First-principles data

compound & case & functional & remark & result \\
\hline
clean anatase TiO2(101) & surface Ti atom (bonded to 5 O, and to I of the adsorbate; 0.8 Å below the adsorbate-free surface's top heavy atom) beside reacted SiH2I2 (split into H2ISi (on O and Ti) and I (on Ti)), coverage 0.86 per nm² & r²SCAN ΔSCF on r²SCAN+rVV10 geometries & its lab check passed, but had no case like this; other products may be lower; less sure for a transition metal in a compound & ΔBE_initial(Ti 2p3/2) vs. substrate peak -0.33 eV \\
hydroxylated monoclinic ZrO2(-111) surface (4.5 bridging OH/nm²) & Ti atom (bonded to 4 Cl, and to 2 O of the surface) of intact adsorbed TiCl4, coverage 0.75 per nm² & r²SCAN ΔSCF on r²SCAN+rVV10 geometries & not checked against measurements; a bond of the surface opens; less sure for a transition metal in a compound & initial-state contribution to the titanium 2p3/2 chemical shift from titanium with 4 bonded chlorine neighbours in TiCl4 vapour -0.63 eV \\